Calculated properties

According to r2SCAN, Ca1 Hg2 Pd1 (space group Fm-3m) has a net magnetization of 0.00 μ_B/atom.